Simulation summary

We ran a fit to the RPA's screening (on r2SCAN's bands) on scandium aluminum nitride (ScAl3N4) (Cm, #8) and found that its screening parameter is 1.38 Å⁻¹.
We ran r²SCAN on gold gallium oxide (AuGaO2) (P6_3/mmc, #194) and found that its ρ_calc is 10.31 g cm⁻³, its signed distance to the hull of all other phases (positive above) is 3 meV/atom and its cohesive energy per atom is 4.32 eV per atom.
We ran r2SCANh on lithium hafnium nitride (Li2HfN2) (P-3m1, #164) and found that its volume per atom is 10 A^3/atom.
When Zn15SnGe16As8P24 (P1, #1) (spin-unpolarized) is calculated with r2SCANh, the volume per atom is 21 A^3/atom.
We ran PBEsol on the (210) surface of ReSi (P213) and found that its surface energy is 2.8 J/m^2.
We ran r²SCAN on V20BeSi4C7 (Cmm2, #35) and found that its net magnetization is 0.0 μB/atom.
When a neutral O vacancy in CaCu3Mn3RuO12 (R-3) (O-rich) is calculated with r²SCAN, the energy of formation is 2.9 eV.
When Mg6Se5S (C2/m, #12) is calculated with r2SCAN+rVV10, the ρ_calc is 4.00 g cm⁻³, the signed distance to the hull of all other phases (positive above) is 6 meV/atom and the cohesive energy per atom is 3.79 eV per atom.
When titanium vanadium oxide (TiV3O9) (C2/m, #12) is calculated with r2SCAN+U, the ρ_calc is 3.71 g cm⁻³ and the signed distance to the hull of all other phases (positive above) is 26 meV/atom.
We ran r²SCAN on MoZn intermetallic (Fd-3m, #227) and found that its bulk modulus is 152 GPa.
We ran r²SCAN on the (110) surface of GaRuO4 (P2/c) and found that its surface energy is 1.2 J/m^2.
When the Cu2ZnGeTe2S2(100) surface (C2, #5) is calculated with HSE06, as a correction to r2SCAN+rVV10, the HSE06 ionization potential is 4.91 eV and the HSE06 electron affinity of the most stable surface is 4.10 eV.
We ran r2SCAN+rVV10 on AcSiSe3 (P2_1/c, #14) and found that its ρ_calc is 5.93 g cm⁻³, its signed distance to the hull of all other phases (positive above) is -91 meV/atom and its cohesive energy per atom is 4.85 eV per atom.
We ran r2SCAN+rVV10 on a neutral In monovacancy in tetragonal TlInTe2 (I4/mcm, #140) (remark: unsure) and found that its vacancy-induced Δμ_tot is 0.00 μB.
We ran r2SCAN+U, with faces that a learned potential relaxed and DFT didn't on double perovskite Sr2NiMoO6 (I4/m, #87) and found that its formation energy of a 5 nm nanoparticle from MLIP-relaxed slabs (no DFT relaxation) is -2.375 eV per atom.
We ran a search for surface states (r2SCAN+rVV10) on stannite-type Cu2ZnSiTe4 (remark: may differ on a face or cut of like energy; a narrow gap among heavy atoms, without spin-orbit coupling) and found that its semilocal-DFT surface bandgap is 0.50 eV.
When β-Al2TiO5 is calculated with HSE06, the net magnetization is 0.0 μB/atom.
When the (112) face of SmZn2Al2 intermetallic (I4/mmm, #139) is calculated with RPBE, the adsorption energy of CO calculated with the RPBE functional is -0.55 eV.
We ran r²SCAN on TmYO2(O2) (Cm, #8) and found that its ρ_calc is 7.12 g cm⁻³ and its signed distance to the hull of all other phases (positive above) is 9 meV/atom.
We ran r²SCAN on Al15Sn8TcO32 (P1) and found that its ρ_calc is 4.10 g cm⁻³ and its cohesive energy per atom is 5.72 eV per atom.
We ran HSE06 on wurtzite-stannite Cu2MgSiSe4 and found that its calculated direct band gap is 2.10 eV.
When WIn15Sb8P8 (C2, #5) is calculated with r2SCAN+rVV10, the largest atomic magnetic moment is 0.55 μB, the saturation magnetization is 0.00 T, the Fermi-level spin polarization magnitude is 0.00 % and the E(lowest non-FM order) − E(FM) is -4 meV per magnetic atom.
We ran r2SCAN+DMFT at 600 K with a fixed double counting, paramagnetic on Fe4Al3Si (P4/mmm) (double counting: fixed, kelvin: 600) and found that its DMFT spectral gap in the paramagnetic state is 0.0 eV and its highest DMFT-calculated instantaneous local moment along the quantization axis is 1.96 μB.
We ran r2SCAN, against HSE06's band edges on Na at an interstitial site in lutetium tantalum oxide (LuTa3O9) (P2_1/m, #11) and found that its donor depth below Ec is 0.19 eV and its deepest defect level measured from the nearest band edge is 0.19 eV.
When Th3Si2S (Immm, #71) is calculated with r²SCAN (remark: 93% if the elements aren't told apart), the fraction of the Wulff shape covered by the predominant {hkl} family is 62 %.
When cerium plutonium oxide (Ce3PuO8) (Cmmm, #65) is calculated with r²SCAN, the ρ_calc is 8.23 g cm⁻³, the signed distance to the hull of all other phases (positive above) is 4 meV/atom and the cohesive energy per atom is 6.84 eV per atom.
When chromium zirconium oxide (CrZr7O16) (P1, #1) is calculated with r²SCAN, the shear modulus is 87 GPa and the E-modulus is 229 GPa.
When hafnium titanium germanide (HfTi2Ge) (Cmcm, #63) is calculated with PBEsol, the net magnetization is 0.0 μB/atom.
We ran r²SCAN on RbBSe3 (P21/c) and found that its E_form is -0.7 eV per atom.
When the MgC2S2O6F6(0001) surface (R-3, #148) is calculated with band alignment in G0W0 (on r2SCAN's bands), the IP (G0W0, most stable surface) is 10.68 eV and the one-shot GW electron affinity at the most stable facet is -0.59 eV.
We ran LDA on Ru7B3 (P63mc) and found that its shear modulus is 118 GPa and its E-modulus is 317 GPa.
We ran RPBE on NbW4 (R-3m) and found that its adsorption energy of atomic oxygen at the GGA-RPBE level is -1.74 eV and its relative adsorption energy Ead(O) − Ead(CO) at the RPBE level is -0.06 eV.